Calculated properties

According to r²SCAN, YRh2Ir (R-3m) has a mean Bader basin volume (Y) of 14.5 Å³, a mean Bader basin volume (Rh) of 17.6 Å³ and a mean Bader basin volume (Ir) of 19.4 Å³.

According to r2SCAN+rVV10, CsKNbSe2S (C2/m, No. 12) has a mean Bader basin volume (Cs) of 39.3 Å³, a mean Bader basin volume (K) of 22.9 Å³, a mean Bader basin volume (Nb) of 16.4 Å³, a mean Bader basin volume (Se) of 45.7 Å³ and a mean Bader basin volume (S) of 33.8 Å³.

At the r²SCAN level, Nb2VCo3 (P63/mmc) shows a mean Bader basin volume (Nb) of 14.5 Å³, a mean Bader basin volume (V) of 10.4 Å³ and a mean Bader basin volume (Co) of 13.3 Å³.

At the r²SCAN level, PdPt2In4 (R-3m) shows a mean Bader basin volume (Pd) of 21.1 Å³, a mean Bader basin volume (Pt) of 24.7 Å³ and a mean Bader basin volume (In) of 19.4 Å³.

According to r2SCAN+rVV10, defect chalcopyrite CdIn2Te4 has a mean Bader basin volume (Cd) of 24.4 Å³, a mean Bader basin volume (In) of 24.6 Å³ and a mean Bader basin volume (Te) of 43.3 Å³.

At the r²SCAN level, Ti2PdCu2Zn2 (R-3m, No. 166) shows a mean Bader basin volume (Ti) of 10.8 Å³, a mean Bader basin volume (Pd) of 19.0 Å³, a mean Bader basin volume (Cu) of 14.6 Å³ and a mean Bader basin volume (Zn) of 13.7 Å³.

At the r2SCAN+rVV10 level, C12H20Cl2ORuS (P-1, No. 2) shows a mean Bader basin volume (Ru) of 14.1 Å³, a mean Bader basin volume (H) of 6.2 Å³, a mean Bader basin volume (C) of 9.5 Å³, a mean Bader basin volume (O) of 17.6 Å³, a mean Bader basin volume (S) of 10.5 Å³ and a mean Bader basin volume (Cl) of 31.0 Å³.

According to r²SCAN, La6Au5Zn (Immm, No. 71) has a mean Bader basin volume (La) of 23.2 Å³, a mean Bader basin volume (Au) of 31.5 Å³ and a mean Bader basin volume (Zn) of 25.4 Å³.

According to r2SCAN+rVV10, K2CuIn3Se6 (C2/c, No. 15) has a mean Bader basin volume (K) of 22.4 Å³, a mean Bader basin volume (Cu) of 15.5 Å³, a mean Bader basin volume (In) of 20.7 Å³ and a mean Bader basin volume (Se) of 37.2 Å³.

According to r2SCAN+rVV10, C12H11N3O5 (P21) has a mean Bader basin volume (C) of 9.6 Å³, a mean Bader basin volume (H) of 4.8 Å³, a mean Bader basin volume (O) of 16.2 Å³ and a mean Bader basin volume (N) of 12.0 Å³.

At the r²SCAN level, AuSn5 (Cmmm, No. 65) shows a mean Bader basin volume (Au) of 25.2 Å³ and a mean Bader basin volume (Sn) of 25.8 Å³.

According to r²SCAN, Tm2Co3Ga9 (Cmcm, No. 63) has a mean Bader basin volume (Tm) of 14.9 Å³, a mean Bader basin volume (Co) of 14.1 Å³ and a mean Bader basin volume (Ga) of 15.5 Å³.

According to r²SCAN, Ti5Co6Al (Immm) has a mean Bader basin volume (Ti) of 9.6 Å³, a mean Bader basin volume (Co) of 16.7 Å³ and a mean Bader basin volume (Al) of 8.0 Å³.

According to r²SCAN, Nb2PtZn (Pmmm, No. 47) has a mean Bader basin volume (Nb) of 14.7 Å³, a mean Bader basin volume (Pt) of 20.5 Å³ and a mean Bader basin volume (Zn) of 14.3 Å³.

According to r2SCAN+rVV10, C16H14Cl2N2O2 (P-1, No. 2) has a mean Bader basin volume (C) of 9.6 Å³, a mean Bader basin volume (H) of 5.3 Å³, a mean Bader basin volume (O) of 16.7 Å³, a mean Bader basin volume (N) of 12.0 Å³ and a mean Bader basin volume (Cl) of 30.1 Å³.

At the r²SCAN level, TaNbPd (I4mm, No. 107) shows a mean Bader basin volume (Ta) of 16.6 Å³, a mean Bader basin volume (Nb) of 15.9 Å³ and a mean Bader basin volume (Pd) of 17.8 Å³.

At the r²SCAN level, MgPt6Ga8 (R-3) shows a mean Bader basin volume (Mg) of 5.3 Å³, a mean Bader basin volume (Pt) of 22.5 Å³ and a mean Bader basin volume (Ga) of 13.4 Å³.

According to r2SCAN+rVV10, MgAs2S4 (C2/m) has a mean Bader basin volume (Mg) of 5.6 Å³, a mean Bader basin volume (As) of 18.2 Å³ and a mean Bader basin volume (S) of 27.4 Å³.

At the r2SCAN+rVV10 level, BiCdInCl6 (P-31c, No. 163) shows a mean Bader basin volume (Bi) of 20.5 Å³, a mean Bader basin volume (Cd) of 15.9 Å³, a mean Bader basin volume (In) of 31.1 Å³ and a mean Bader basin volume (Cl) of 33.5 Å³.

At the r²SCAN level, ZnIn5S8 (F-43m, No. 216) shows a mean Bader basin volume (Zn) of 14.9 Å³, a mean Bader basin volume (In) of 16.5 Å³ and a mean Bader basin volume (S) of 27.6 Å³.

At the r²SCAN level, CuPO3 (C2/m, No. 12) shows a mean Bader basin volume (Cu) of 14.7 Å³, a mean Bader basin volume (P) of 3.2 Å³ and a mean Bader basin volume (O) of 16.7 Å³.

At the r²SCAN level, MgZrWO6 (P42nm, No. 102) shows a mean Bader basin volume (Mg) of 4.7 Å³, a mean Bader basin volume (Zr) of 10.1 Å³, a mean Bader basin volume (W) of 8.5 Å³ and a mean Bader basin volume (O) of 13.5 Å³.

At the r²SCAN level, Sr2Ag4In3Sn (P-4m2, No. 115) shows a mean Bader basin volume (Sr) of 21.3 Å³, a mean Bader basin volume (Ag) of 26.1 Å³, a mean Bader basin volume (In) of 26.4 Å³ and a mean Bader basin volume (Sn) of 29.2 Å³.

According to r²SCAN, Y8Sc (I4/mmm, No. 139) has a mean Bader basin volume (Y) of 32.7 Å³ and a mean Bader basin volume (Sc) of 31.1 Å³.